Computed values

rhombohedral Ca4ZnSn2 in R-3m, neutral hydrogen interstitial, supercell size: 28 atoms by AM05 → theoretical energy gap between occupied and unoccupied states 0.000 eV
tetragonal DyFe4Si2 (100) surface in P42/mnm, 3.5 Å thick film by DFT-PBEsol → magnetization M 1.58 μ_B/atom
monoclinic WSnS2Te2 in Cm, free-standing 2D crystal, 1-layer-thick film by r²SCAN+rVV10 → ⟨d_NN⟩ 2.547 Å, thickness d from the bottommost to the topmost atom 3.461 Å, length of lattice vector a 3.402 Å, unit cell dimension b 6.854 Å
Mg5Zn2In in Fmmm, neutral Zn-on-In antisite, 32-atom cell by DFT-r2SCAN → near-Fermi-level density of states (DOS, window half-width ≈ 0.4 eV) 0.358 states/eV per atom